Simulation summary

revPBE predicts that Fe2Ni in P-3m1 (+1.5% biaxial strain in the (10-10) plane) has a net magnetic moment μ of 1.92 Bohr magnetons per atom.
HSE06@PBE predicts that orthorhombic Zr₃HfO₈ in Amm2 (under biaxial strain of -0.5% in the (010) plane) has a theoretical lowest direct bandgap of 6.241 eV.
LAK predicts that orthorhombic Ti₂ScKO₆ in Amm2 has a ΔHf of -3.22 eV per atom.
PBEsol gives cubic Sc₄ZnMgO₈ in F4̄3m a hole effective mass (harmonic mean over directions) of 1.066 m_0.